SbAsSe2S (P2_1/c, no. 14), wavelength: 430, thickness: 500, diameter: 20, bias: 1.2, gap: HSE06, bands: semilocal; AMSET (on r2SCAN's bands); electron mobility (μe) in the PD: 17.3 cm²/(V s); μh (photodiode): 42.5 cm²/(V s)
SnGeSe4 (I-4, no. 82), wavelength: 470, thickness: 500, diameter: 20, bias: 1.2, gap: HSE06, bands: semilocal; AMSET (on r2SCAN's bands); electron mobility (μe) in the PD: 102.8 cm²/(V s); μh (photodiode): 21.4 cm²/(V s)
YN (yttrium nitride) (F-43m, no. 216), wavelength: 266, thickness: 1000, diameter: 30, bias: 2, gap: HSE06, bands: hse06; AMSET (on HSE06's bands); electron mobility (μe) in the PD: 485.4 cm²/(V s); μh (photodiode): 44.6 cm²/(V s)
Al2CTe (Pna2_1, no. 33), wavelength: 405, thickness: 400, diameter: 20, bias: 0.8, gap: HSE06, bands: semilocal; AMSET (on r2SCAN's bands); electron mobility (μe) in the PD: 248.0 cm²/(V s); μh (photodiode): 40.9 cm²/(V s)
stibnite-type BiSbSe3; AMSET (on r2SCAN's bands); electron mobility (μe) in the PD: 28.2 cm²/(V s); μh (photodiode): 6.5 cm²/(V s)
cubic perovskite ZrBaO3, wavelength: 193, thickness: 2000, diameter: 80, bias: 5, gap: HSE06, bands: semilocal; AMSET (on r2SCAN's bands); electron mobility (μe) in the PD: 44.8 cm²/(V s); μh (photodiode): 6.9 cm²/(V s)
CaSnN2 (calcium tin nitride) (Pca2_1, no. 29); AMSET (on r2SCAN's bands); electron mobility (μe) in the PD: 175.1 cm²/(V s); μh (photodiode): 26.4 cm²/(V s)
Sr2NaSbS4 (Cm, no. 8), wavelength: 580, thickness: 500, diameter: 5, bias: 0, gap: HSE06, bands: semilocal; AMSET (on r2SCAN's bands); electron mobility (μe) in the PD: 50.4 cm²/(V s); μh (photodiode): 27.9 cm²/(V s)
RbNbS2 (P63/mmc), wavelength: 850, thickness: 1500, diameter: 20, bias: 2, gap: HSE06, bands: hse06; AMSET (on HSE06's bands); electron mobility (μe) in the PD: 85.8 cm²/(V s); μh (photodiode): 135.9 cm²/(V s)
MgAl2Te4 (magnesium aluminum telluride) (P-42m, no. 111), wavelength: 430, thickness: 400, diameter: 20, bias: 0.8, gap: HSE06, bands: semilocal; AMSET (on r2SCAN's bands); electron mobility (μe) in the PD: 120.0 cm²/(V s); μh (photodiode): 26.8 cm²/(V s)
Ga2PSe (P-3m1, no. 164), wavelength: 430, thickness: 400, diameter: 20, bias: 0.8, gap: HSE06, bands: semilocal; AMSET (on r2SCAN's bands); electron mobility (μe) in the PD: 940.7 cm²/(V s); μh (photodiode): 220.0 cm²/(V s)
Se2S (C2, no. 5), wavelength: 405, thickness: 500, diameter: 20, bias: 1.2, gap: HSE06, bands: semilocal; AMSET (on r2SCAN's bands); electron mobility (μe) in the PD: 94.1 cm²/(V s); μh (photodiode): 45.7 cm²/(V s)
SiS2 (Ibam, no. 72), wavelength: 248, thickness: 2000, diameter: 50, bias: 3, gap: HSE06, bands: semilocal; AMSET (on r2SCAN's bands); electron mobility (μe) in the PD: 94.9 cm²/(V s); μh (photodiode): 31.5 cm²/(V s)
MgSnN2 (magnesium tin nitride) (P2_1/c, no. 14), wavelength: 470, thickness: 500, diameter: 20, bias: 1.2, gap: HSE06, bands: semilocal; AMSET (on r2SCAN's bands); electron mobility (μe) in the PD: 1170.7 cm²/(V s); μh (photodiode): 50.9 cm²/(V s)
Ca2Ga2O5 (calcium gallium oxide) (Pnma, no. 62), wavelength: 248, thickness: 2000, diameter: 80, bias: 5, gap: HSE06, bands: semilocal; AMSET (on r2SCAN's bands); electron mobility (μe) in the PD: 111.3 cm²/(V s); μh (photodiode): 13.5 cm²/(V s)
Cd4BaSe2S3 (P-4m2, no. 115), wavelength: 355, thickness: 2000, diameter: 80, bias: 5, gap: HSE06, bands: semilocal; AMSET (on r2SCAN's bands); electron mobility (μe) in the PD: 120.9 cm²/(V s); μh (photodiode): 3.9 cm²/(V s)
ZnSnSe3 (C2221), wavelength: 470, thickness: 400, diameter: 20, bias: 0.8, gap: HSE06, bands: semilocal; AMSET (on r2SCAN's bands); electron mobility (μe) in the PD: 229.3 cm²/(V s); μh (photodiode): 37.2 cm²/(V s)
Sn2TeI2 (R-3m, no. 166), wavelength: 630, thickness: 500, diameter: 5, bias: 0, gap: HSE06, bands: semilocal; AMSET (on r2SCAN's bands); electron mobility (μe) in the PD: 58.0 cm²/(V s); μh (photodiode): 62.3 cm²/(V s)
La2Pd2O5 (lanthanum palladium oxide) (P4_2/m, no. 84); AMSET (on r2SCAN's bands); electron mobility (μe) in the PD: 9.0 cm²/(V s); μh (photodiode): 2.9 cm²/(V s)
As2O5 (P21/c); AMSET (on r2SCAN's bands); electron mobility (μe) in the PD: 121.1 cm²/(V s); μh (photodiode): 2.3 cm²/(V s)
Cs8Ga27Sb19 (cesium gallium antimonide) (R3, no. 146), wavelength: 670, thickness: 2000, diameter: 20, bias: 3, gap: HSE06, bands: semilocal; AMSET (on r2SCAN's bands); electron mobility (μe) in the PD: 75.3 cm²/(V s); μh (photodiode): 59.8 cm²/(V s)
BaCdZnAs2 (barium cadmium zinc arsenide) (Pnma, no. 62), wavelength: 940, thickness: 600, diameter: 5, bias: 1.2, gap: HSE06, bands: hse06; AMSET (on HSE06's bands); electron mobility (μe) in the PD: 69.5 cm²/(V s); μh (photodiode): 55.4 cm²/(V s)
GaHgAsBr2 (Fddd, no. 70), wavelength: 355, thickness: 2000, diameter: 80, bias: 5, gap: HSE06, bands: semilocal; AMSET (on r2SCAN's bands); electron mobility (μe) in the PD: 85.4 cm²/(V s); μh (photodiode): 2.2 cm²/(V s)
Ga2CaSi2As2 (R-3m, no. 166); AMSET (on HSE06's bands); electron mobility (μe) in the PD: 175.8 cm²/(V s); μh (photodiode): 630.5 cm²/(V s)